Computed values

At the HSE06+SOC level, conduction-band electrons in Ba4P2O (Cmce) shows a S (300 K, doping 1e+18 cm⁻³) of -416 uV/K, a S (300 K, doping 1e+19 cm⁻³) of -224 uV/K, a S (300 K, doping 1e+20 cm⁻³) of -73 uV/K and a S (300 K, doping 1e+21 cm⁻³) of -27 uV/K. At the r2SCAN level, MoSr3O6 (P21/c) (remark: has imaginary modes) shows a most imaginary phonon frequency of -19 cm-1 and a phonon cut-off frequency ν_max of 768 cm-1. At the r2SCAN level, ThLa2S5 (Pnma) (at 300 K) shows an a-axis lattice thermal conductivity of 2.1 W m-1 K-1, a lattice thermal conductivity along [010] of 2.8 W m-1 K-1 and a c-axis phonon thermal conductivity kph of 2.4 W m-1 K-1. According to r2SCAN, CuBa2TeO6 (P-1) has a specific heat cv at 298 K of 0.361 J/g·K. According to r2SCAN, Sc2GeS4 (Pnma) has a nearest-neighbour Ge–S distance of 2.37 Å and a nearest-neighbour Sc–S distance of 2.50 Å. According to r2SCAN, MoHoB4 (Pbam) (at 600 K) has a median mean free path of heat carriers of 89 nm, a median group velocity of heat-carrying phonons of 4.3 km s⁻¹ and a thermal-conductivity-weighted median phonon lifetime of 20 ps. According to r²SCAN+rVV10, PrTbYb2S6 (P21/m) (at 300 K) has a median mean free path of heat carriers of 51 nm, a median group velocity of heat-carrying phonons of 2.1 km s⁻¹ and a thermal-conductivity-weighted median phonon lifetime of 20 ps. According to r²SCAN+U, GaMnYO5 (Pbam) (at 600 K) has a median mean free path of heat carriers of 34 nm, a median group velocity of heat-carrying phonons of 3.8 km s⁻¹ and a thermal-conductivity-weighted median phonon lifetime of 6.0 ps. According to r2SCAN, Na6CoSe4 (P63mc) (at 300 K) has a frequency below which phonons contribute 50% of κL in 100 nm grains of 37 cm-1 and a frequency below which phonons contribute 90% of κL in 100 nm grains of 100 cm-1. According to HSE06, LiMnO5P (P-1) has an ε_inf of 4.58, a refraction index of 2.14, a refractive index anisotropy (Δn) of 0.440, a sub-bandgap reflectance of 0.132 and an electronic polarizability volume of 10.3 Å³ per formula unit. According to r2SCAN, SnNa2TeO6 (P21/c) has an average Na vibrational frequency ωav of 211 cm-1, an average Sn vibrational frequency ωav of 214 cm-1, an average Te vibrational frequency ωav of 266 cm-1 and an average O vibrational frequency ωav of 438 cm-1. At the HSE06+SOC level, holes in the valence band of SnCaTeO6 (P312) (remark: The holes are so heavy that they may hop rather than move in bands, which the calculation assumes) shows a max. power factor/τ (T = 300 K) of 13 ×10¹⁰ W/(m K² s), a max. power factor/τ (T = 600 K) of 18 ×10¹⁰ W/(m K² s) and a max. power factor/τ (T = 900 K) of 18 ×10¹⁰ W/(m K² s).